Computed values

r2SCAN+rVV10 predicts that ZnPtSn (F-43m) has a calculated band gap of 0.00 eV.
r2SCAN+D3(BJ) predicts that MoH3F3 (R3m) (at 12 GPa) has a hole mass (harmonic mean over directions) of 1.568 m_e.
DFT (PBEsol) predicts that RbTlHg2Sb2 (rubidium thallium mercury antimonide) (P-3m1) has an elastic constant C44 of 11.47 GPa, a Poisson's ratio (Hill average) of 0.297, a longitudinal speed of sound in a polycrystal of 2.308 km/s, a transverse speed of sound in a polycrystal of 1.239 km/s and an elastic Debye temperature of 128.4 K.
evGW@r2SCAN predicts that Pb2SnZr3O9 (Cmmm) has a calculated band gap of 2.76 eV.